Computed values

r2SCAN+rVV10+SOC run on HfTi3N (space group Amm2) (remark: doubtful: the cell and its end members may not have kept one structure) finished: energy of mixing ΔE_mix (reference states: Ti4N and Hf4N, both in space group Cmmm) = 33.17 meV per atom
WC run on Hf2Ti2N (space group Cmmm) (remark: doubtful: it includes the strain energy of another functional's geometry) finished: energy of mixing ΔE_mix (reference states: Ti4N and Hf4N, both in space group Cmmm) = -19.67 meV per atom